a-SiO$_2$ terminated by OH at an areal density of 4.1 nm⁻², band of the C-C stretch of CH2 bonded to C and Si (mixed with the C-C stretch of CH3 bonded to C; rock of CH3 bonded to C; one mode per cell) at the reacting site after the step O-H* + Si(nPr)(OMe)3 → O-Si(nPr)(OMe)2* + MeOH, cell covering 1.5 square nanometres
functional: PBEsol
remark: not checked against measurements; one small patch, and a learned potential made the glass; another conformer than in r2SCAN+rVV10; the product may have lower forms; rough, from few k-points
integrated IR absorption intensity per cell, summed over both in-plane polarisations: 4.9 km/mol

monoclinic hafnium(IV) oxide (space group P2$_1$/c), (Si$_{Hf}$–Si$_{Hf}$) defect complex, total spin moment of 1 μB in the -1 charge state and 0 μB in the -2 charge state
functional: r²SCAN
remark: one charge is never the lowest (negative U); such energies were too low in their lab check
optical ionization energy (vertical) for electron detrapping from charge -2: 1.73 eV